DFT results

HSE06 run on palladium boride Pd2B [Pnnm, No. 58] (remark: not checked against measurements) finished: resistivity–mean free path product for transport along a, constant-λ approximation = 13.3 ×10⁻¹⁶ Ω m², resistivity–mean free path product for transport along b, constant-λ approximation = 7.81 ×10⁻¹⁶ Ω m², product of bulk resistivity and electron mean free path for current along c, with constant mean free path = 24.0 ×10⁻¹⁶ Ω m², orientation-averaged ρ₀λ figure of merit in the constant-mean-free-path approximation = 12.3 ×10⁻¹⁶ Ω m²
transition-state theory on rev-vdW-DF2//r²SCAN+rVV10 run on TiN (100), bare, reaction Ru(dmbd)(CO)3 → Ru(dmbd)(CO)2* + CO* (Ru(dmbd)(CO)3 = tricarbonyl(2,3-dimethylbutadiene)ruthenium) at a full inhibitor layer of aniline (bound by aniline → C6H6N* + ½ H2; 4.5 per nm²), at a gas pressure of 10 Pa, in a 1.78 nm² simulation cell (remark: not checked against measurements; from a constrained structure, not a true saddle; its electronic state is in doubt; the final products' energy is unknown; the inhibitors move aside, over an unknown barrier; with estimated vibrations) finished: log10 of the site-normalised net rate (s⁻¹) at 150 °C, parallel reactions not considered = -49.4, log10 of the site-normalised net rate (s⁻¹) at 250 °C, parallel reactions not considered = -40.5, log10 of the site-normalised net rate (s⁻¹) at 350 °C, parallel reactions not considered = -34.4
r²SCAN + a Boltzmann size-effect model run on hcp Zn [P63/mmc, No. 194], (0001)-oriented single crystal, current in the (0001) plane at 90° to [11-20], completely diffuse boundary scattering at the surfaces finished: electrical resistivity as a 5 nm thin film at 295 K = 12.8 μΩ·cm, electrical resistivity as a 10 nm thin film at 295 K = 10.1 μΩ·cm, electrical resistivity as a 20 nm thin film at 295 K = 8.56 μΩ·cm
harmonic transition-state theory on r²SCAN+rVV10//rev-vdW-DF2 run on elementary step CHCCH* → CHC* + CH* on NiSi(111) with mixed Ni/Si termination (remark: the same calculation in rev-vdW-DF2 missed its lab check on barriers; the barrier may be too low, as DFT didn't follow the whole path) finished: log10(k_1/s⁻¹), forward step, T = 200 °C = -6.3, log10(k_1/s⁻¹), forward step, T = 300 °C = -2.9, log10(k_1/s⁻¹), forward step, T = 400 °C = -0.5, log10 of the reverse reaction rate per site in s⁻¹ at unit coverages and 300 °C = 2.7
B2GP-PLYP-D3(BJ)//ωB97X-D3(BJ) run on the gas-phase dissociative ionization e⁻ + Se(NCO)2 → Se(NCO)⁺ + NCO + 2 e⁻ (remark: not checked against measurements) finished: 0 K thermochemical threshold energy = 11.55 eV
r²SCAN+rVV10//rev-vdW-DF2 run on solid Zn4(C4H10NO)3(OMe)(Me)4 (C4H10NO has SMILES CCN([O-])CC), molecular crystal, space group R3, 1 formula unit per primitive cell (remark: the same calculation in rev-vdW-DF2 missed its lab check on differences between like compounds; melting and decomposition are ignored) finished: vapour pressure at 25 °C expressed as log₁₀(p/Pa) = -7.5, vapour pressure at 150 °C expressed as log₁₀(p/Pa) = 0.0, vapour pressure at 200 °C expressed as log₁₀(p/Pa) = 1.8, vapour pressure at 250 °C expressed as log₁₀(p/Pa) = 3.3, temperature at which the vapour pressure of the solid reaches 1 Torr = 482 K
transition-state theory on r²SCAN+rVV10 run on amorphous SiO2 with 4.1×10¹⁴ OH/cm², reaction O-H* + HfCl4 → O-HfCl3* + HCl at a full inhibitor layer of butanoic acid (bound by nPrCOOH + OH* → C4H7O2* + H2O; 3.4 per nm²), at a gas pressure of 10 Pa, in a 1.45 nm² simulation cell (remark: not checked against measurements; from a constrained structure, not a true saddle; one patch of a glass that a learned potential made; the slab has a lower form; with estimated vibrations) finished: log10 of the prefactor of the reaction from the adsorbed state in s⁻¹ at 250 °C = 13.1, log k (base 10, k in s⁻¹) for the surface reaction from the adsorbed state at 250 °C = -5.9
RPBE-D3//r²SCAN+rVV10 run on Ti(NMe2)4 adsorbed on Ge(100)-(2×1), with one Cl on each dimer atom, coverage 0.78 per nm², reacted: split into TiC6H18N3Cl (with Cl from the surface, unbound) and C2H6N (on Ge), 1 Ti-N bond opened (remark: not checked against measurements; other products may be lower) finished: ΔE_ads, reactive, from the gas phase (exothermic < 0) = -1.14 eV
ωB97X-D3(BJ) run on gaseous HfF(NH3), name: amminefluorohafnium finished: net atomic charge of hafnium in the Hirshfeld scheme = 0.07 e, net atomic charge of fluorine in the Hirshfeld scheme = -0.30 e, ammine ligand charge (Hirshfeld) = 0.24 e, Hirshfeld N_α − N_β for the Hf atom = 1.00, Hirshfeld N_α − N_β for the F atom = 0.00, Hirshfeld spin population on coordinated ammonia = 0.00
r²SCAN+rVV10 run on α-PbO2-type TiO2 supercell (8 formula units) containing 4 F on the O sublattice and 1 titanium vacancy, stress-free P1 structure, lowest-energy arrangement identified (remark: not checked against measurements; the α-PbO2-type cell's phonons weren't tested) finished: shortest lattice parameter = 4.552 Å, length of the second-longest cell vector = 4.930 Å, largest of the lattice constants a, b and c = 5.518 Å, formula-unit volume = 30.96 Å³, maximum atomic displacement from ideal positions = 0.24 Å
HSE06 run on N_O-H complex near the amorphous Al2O3/bixbyite In2O3(001) interface, in bixbyite In2O3, 0.1 Å from interface 1 (remark: one site in one model; the passivant doesn't stay bonded at the defect) finished: net spin moment, q = +2 = 0.00 μ_B
ωB97X-D3(BJ) run on gaseous AlMe3⁻, doublet, anion of: trimethylaluminium (TMA) (remark: the ion is at best metastable) finished: ZPE correction = 2.851 eV
ωB97X-D3(BJ) run on gaseous Ta(NtBu)Cl3, name: (tert-butylimido)trichlorotantalum finished: net atomic charge of tantalum in the Hirshfeld scheme = 0.61 e, Hirshfeld partial charge of the tert-butylimido (NtBu) ligand = -0.15 e, Hirshfeld charge on each Cl atom = -0.15 e
r²SCAN+rVV10 run on Lu-doped wurtzite GaN with Lu on 8.33% of cation sites, film orientation (0001), -3% biaxial strain, Ga44Lu4N48 simulation cell, one quasi-random structure (remark: not checked against measurements) finished: electromechanical coupling coefficient k_t² = 0.7 %
rev-vdW-DF2//r²SCAN+rVV10 run on (01-12)-oriented InF3 surface, ligand transfer F* + BCl3 → Cl* + BFCl2, which hands Cl to a top In atom (originally bonded to 6 F; already with 1 Cl in place of as many F), 1.17 nm² surface cell (remark: not checked against measurements) finished: adsorption energy of the unreacted molecule (negative = exothermic) = -1.10 eV, reaction energy at infinite separation of both reactants and products = -0.59 eV, energy of the adsorbed products relative to the separated reactants, before desorption = -1.85 eV, energy change on desorption of the gaseous product = 1.25 eV
r²SCAN+rVV10//rev-vdW-DF2 run on reaction 27/2 NiSi(s) + NiCp(NO)(g) → 29/4 Ni2Si(s) + 1/4 Si3N4(s) + 1/2 SiO2(s) + 5 SiC(s) + 5/2 H2(g) (remark: this method missed its lab check, putting depositions too far uphill) finished: E_elec(products) − E_elec(reactants) = -9.80 eV, free energy of reaction, ΔG_r, at 200 °C and a partial pressure of 1 bar for each gas = -10.59 eV, free energy of reaction, ΔG_r, at 300 °C and a partial pressure of 1 bar for each gas = -10.66 eV, free energy of reaction, ΔG_r, at 400 °C and a partial pressure of 1 bar for each gas = -10.72 eV
PBEsol ΔSCF on r²SCAN+rVV10 geometries run on clean monoclinic ZrO2(-111) surface, surface O atom (bonded to 2 Zr, and to C of the adsorbate; level with the adsorbate-free surface's top heavy atom) beside intact adsorbed acetylacetone (enol), surface concentration Γ = 0.75 nm⁻² (remark: its lab check passed, but had no case like this; at best metastable, as a reacted form is lower) finished: O 1s BE (vs. E_vac of the adsorbate-free surface, one-point calibration to experiment) = 536.25 eV, O 1s binding energy shift relative to the substrate peak = 0.91 eV
r²SCAN+rVV10 run on single Na atom on free-standing graphene with a C monovacancy whose 3 edge atoms are substituted by N (remark: this method missed its lab check) finished: maximum binding energy over all sites, relative to the free atom (positive = bound) = 3.39 eV, energy of the transition state for crossing the sheet, with the free atom as zero = 1.15 eV, most favourable site energy per Na atom relative to bulk Na = -2.26 eV, energy relative to bulk Na at the transition state for passing through = 2.28 eV, most favourable site energy, adatom on the perfect sheet taken as zero = -2.47 eV, energy of the penetration transition state referenced to the adatom on the pristine sheet = 2.07 eV
ωB97M-V/SMD//B3LYP-D4 with 12 explicit outer waters and a learned potential's vibrations run on aqueous conversion of [B(C2O4)(OH)(H2O)] (tetrahedral, singlet, ligand bound by 2 carboxyl O) to [B(C2HO4)(OH)2] (trigonal planar, singlet, ligand bound by 1 carboxyl O, protonated at carboxyl O), balanced by liquid water; ligand, in any protonation state: oxalate (remark: not checked against measurements; unsure by about 10 kJ/mol; a species often fell apart among outer waters) finished: standard Gibbs free energy change at 25 °C = 66.0 kJ/mol
PBE0-D3(BJ)/SMD//B3LYP-D4 run on the aqueous cleavage of the Ge-Ge bond of GeF3-GeH3 (a cluster model of germanium) by F⁻, 3 further explicit waters, etchant at 1 mol/L, associative path (remark: this method missed its lab check; in ωB97M-V/SMD it lies below a neighboring minimum, so is no barrier from that side) finished: G(TS4) − G(separated reactants) at 25 °C (TS4 involving 2 H transfers) = 115.7 kJ/mol
LDA run on perovskite BaTiO3, (001) film at -3% biaxial strain, space group P4mm, pseudocubic axes a ≤ b, single domain at 0 K and fixed strain (remark: the same calculation in r2SCAN+rVV10 missed its lab check; the cell is polar, so this may be a frozen ferroelectric's response) finished: mean zero-frequency dielectric permittivity ε(0) = 52.2, total (electronic + ionic) out-of-plane dielectric constant = 22.1, total (electronic + ionic) dielectric constant along a = 67.3, static dielectric constant along b = 67.3, c-axis static κ = 22.1
ωB97M-V/C-PCM//B3LYP-D4 run on Si-C bond-breaking step in wet etching of low-k SiCOH (modeled by the Si(OH)F2-CH3 cluster) by aqueous OH⁻, with 3 extra explicit water molecules and 1 M etchant, via an associative route (remark: this method missed its lab check; the change with temperature is unreliable) finished: base-10 logarithm of the per-bond Eyring rate in s⁻¹ at 80 °C and an etchant concentration of 1 mol L⁻¹ = -9.1
r²SCAN + T-matrix and Boltzmann transport run on zinc indium gallium oxide ZnInGaO4 [R3m, No. 160], Ca_In defect, ordered structure, -1 charge state, defect concentration 1×10²⁰ cm⁻³, electron-phonon scattering neglected (remark: this method missed its lab check on dopants that give free carriers; the defect's scattering is probably a little low; the real, disordered material conducts heat much less well) finished: mean phonon-defect scattering rate at 0.5 THz (force-constant perturbation only) = 0.0046 ns⁻¹, mean phonon-defect scattering rate at 1 THz (force-constant perturbation only) = 0.065 ns⁻¹, mean phonon-defect scattering rate at 1.5 THz (force-constant perturbation only) = 0.32 ns⁻¹, mean phonon-defect scattering rate at 2 THz (force-constant perturbation only) = 32 ns⁻¹, mean phonon-defect scattering rate at 3 THz (force-constant perturbation only) = 24 ns⁻¹, mean phonon-defect scattering rate at 4 THz (force-constant perturbation only) = 16 ns⁻¹
scalar-relativistic Hartree-Fock run on an isolated pair of neutral Co and Cs atoms, lowest electronic state found, relative to the separate atoms (remark: not checked against measurements) finished: interaction energy ΔE_int at 2.2 Å = 4.232 eV, interaction energy ΔE_int at 2.4 Å = 3.240 eV